Simulation summary

Cu2LiSi2 (I4/mmm) was studied in DFT (PBEsol), where its atomic volume equals 14.4 Å3/atom.
Within DFT (r2SCAN), CdLi2Sb (F-43m) is found to have an atomic volume of 21.4 Å3/atom.
CaPt2Au3 (P6/mmm) was studied in DFT (r2SCAN), where its atomic volume equals 19.6 Å3/atom.
Within DFT (r2SCAN), Tc2SmGe2 (I4/mmm) is found to have an atomic volume of 18.5 Å3/atom.